crystal	symmetry	case	method	ionisation potential at the HSE06 level [eV]	E_vac − EC (HSE06) [eV]
orthorhombic Cu₃VTe₂S₂(110) surface	Cmm2, No. 35	against: TiO2	HSE06, as a correction to r2SCAN+rVV10	4.53	3.29